First-principles data

crystal & symmetry & method & remark & result & measured \\
\hline
Sc4Np4O11 & Pm & HSE06 & - & calculated band gap 1.2 eV & - \\
CuNi & C2/m & r2SCAN & - & largest spin magnetic moment in an atom-centered sphere 0.48 μ_B & - \\
FeLa$_{2}$RuSi$_{2}$ & P-4m2 & r2SCAN & - & plasma energy 2.12 eV; v$_{F}$,rms 2.36 ×10⁵ m/s; bulk resistivity × electron mean free path 28.1 ×10⁻¹⁶ Ω m²; minimum plasma energy ħω_p 1.91 eV; maximum Drude plasma frequency 2.48 eV; ρλ along the most favorable axis 22.5 ×10⁻¹⁶ Ω m² & - \\
AlInSr$_{6}$ & I4/mmm & r2SCAN & - & shortest Sr–Al distance 3.48 Å; shortest Sr–In distance 3.48 Å; d$_{NN}$(Sr–Sr) 3.86 Å & - \\
normal spinel Mg$_{2}$O$_{4}$Sn & - & r2SCAN & - & modulus of rigidity (G) 73.0 GPa; tensile modulus 190 GPa; lateral contraction ratio ν 0.30; density ρ 4.88 g/cm^3; bulk modulus B 158 GPa; A$_{U}$ 1.1 & density 4.74 g/cm³ \\
Co$_{2}$F$_{5}$Na & Cmcm & r2SCAN+U & - & B$_{0}$ 74 GPa & - \\
La8CoRh5 & I-4 & r2SCAN & - & ρλ figure of merit along the worst transport axis 31.2 ×10⁻¹⁶ Ω m² & - \\
Be$_{2}$Cl$_{6}$HgTl$_{2}$ & P-1 & r2SCAN+rVV10 & - & centroid of the occupied Cl 3p PDOS (E$_{VBM}$ = 0) -2.62 eV & - \\
Cd$_{2}$GeSe$_{4}$ & I-42m & r2SCAN+rVV10 & - & ΔE$_{hull}$ 10 meV/atom; cohesive energy of the solid 3.05 eV atom⁻¹; density ρ 5.21 g/cm^3 & - \\
Y3Mg3ZnGa2 & P-62m & r2SCAN & - & Y 4d PDOS per atom integrated over occupied states 2.3; E$_{F}$-referenced center of mass of the occupied Y 4d partial DOS -1.52 eV; Zn 3d PDOS per atom integrated over occupied states 10; E$_{F}$-referenced center of mass of the occupied Zn 3d partial DOS -7.27 eV; Ga 4s PDOS per atom integrated over occupied states 1.3; E$_{F}$-referenced center of mass of the occupied Ga 4s partial DOS -6.15 eV & - \\
C$_{16}$H$_{16}$Br$_{2}$O$_{4}$S$_{2}$ & C2/c & r2SCAN+rVV10 shifted to the HSE06 gap & - & long-wavelength index of refraction 1.78; high-frequency dielectric constant 3.16; real part of the complex refractive index at 589 nm 1.82; long-wavelength birefringence 0.198; optical birefringence at 589 nm 0.226; Abbe number 29 & - \\
CaSr$_{2}$ & I4/mmm & r2SCAN & - & saturation magnetization 0.041 T; spin polarisation at the Fermi level -17 % & - \\
BaCu$_{2}$S$_{3}$SeSi & P1 & r2SCAN & - & modulus of rigidity (G) 17.1 GPa; tensile modulus 45.2 GPa; lateral contraction ratio ν 0.32; density ρ 4.23 g/cm^3; bulk modulus B 37.6 GPa; A$_{U}$ 1.4 & - \\
Rb$_4$K$_3$LiBr$_8$ & R$\bar{3}$m & r2SCAN+rVV10 & - & electric field gradient V$_{zz}$ at K 0.78 ×10²¹ V/m²; asymmetry parameter of the electric field gradient at K 0.67; K quadrupolar coupling constant C$_{Q}$ (absolute value) 1.13 MHz; K NQR frequency ν$_{NQR}$ (highest line) 0.606 MHz; electric field gradient V$_{zz}$ at Li 0.01 ×10²¹ V/m²; asymmetry parameter of the electric field gradient at Li 0.02 & - \\
CoKS$_{3}$Ti & P2$_{1}$/m & r2SCAN shifted to the HSE06 gap & - & long-wavelength index of refraction 3.13; high-frequency dielectric constant 9.81; real part of the complex refractive index at 589 nm 2.89; long-wavelength birefringence 1.188; optical birefringence at 589 nm 0.747; direct absorption onset at α = 1 μm⁻¹ 1.00 eV & - \\
TlCuSbTe3 & P21/m & r2SCAN+rVV10 & - & average Bader charge of Tl 0.46 e; average Bader charge of Cu 0.19 e; average Bader charge of Sb 0.65 e; average Bader charge of Te -0.43 e & - \\
CoFeP$_{2}$Pd$_{2}$ & P-4m2 & r2SCAN & metallic, and in good metals electrons carry most of the heat & B/G ratio 2.97; longitudinal sound velocity v$_{L}$ 5.69 km/s; transverse sound velocity 2.74 km/s; average elastic wave velocity v$_{m}$ 3.08 km/s; Debye temperature 395 K; κ$_{min}$ 1.2 W m-1 K-1 & - \\
Bi$_{6}$MgO$_{16}$S$_{2}$ & C2 & r2SCAN & - & B/G ratio 1.77; longitudinal sound velocity v$_{L}$ 3.43 km/s; transverse sound velocity 1.95 km/s; average elastic wave velocity v$_{m}$ 2.17 km/s; Debye temperature 264 K; κ$_{min}$ 0.68 W m-1 K-1 & - \\
Au2In2Ga & P21/m & r2SCAN & - & mean Bader atomic volume of gold 26.6 Å^3; mean Bader atomic volume of indium 21.0 Å^3; mean Bader atomic volume of gallium 19.1 Å^3 & - \\
TlBr & Cmcm & r2SCAN+rVV10 & - & in-plane conduction-band effective mass 0.29 m_e; m$_{e}$* (DOS) 0.61 m_e; conduction band effective density of states N$_{c}$ at room temperature 1.2e+19 cm^-3; CB1–CB2 separation 0.46 eV; effective mass of a hole (m*$_{h}$) 0.50 m_e; effective mass of holes within the layers 0.42 m_e & TlBr (cubic, Pm-3m): hole mass 0.7 m_e (polaron) \\
Ag$_{3}$LaMg$_{9}$ & C2/m & r2SCAN & - & La 5d contribution to N(E$_{F}$) in states per eV per La atom 1.77; La 4f contribution to N(E$_{F}$) in states per eV per La atom 0.096; Ag 4d contribution to N(E$_{F}$) in states per eV per Ag atom 0.036 & - \\
Ir$_{3}$NiRu$_{2}$ & P2$_{1}$/m & r2SCAN & - & intensity reflection coefficient at 450 nm 74 %; intensity reflection coefficient at 550 nm 76 %; intensity reflection coefficient at 633 nm 77 %; intensity reflection coefficient at 650 nm 77 % & - \\
Y2Ni3PtP4 & P-4m2 & r2SCAN & - & imaginary part of the interband dielectric function at 0.5 eV 42; imaginary part of the interband dielectric function at 0.75 eV 32; imaginary part of the interband dielectric function at 1 eV 39; imaginary part of the interband dielectric function at 1.25 eV 25; imaginary part of the interband dielectric function at 1.5 eV 17; imaginary part of the interband dielectric function at 2 eV 19 & - \\
PdPuSe$_{3}$Tl & Cmcm & HSE06 & - & calculated minimum vertical gap between the valence and conduction bands 0.40 eV & - \\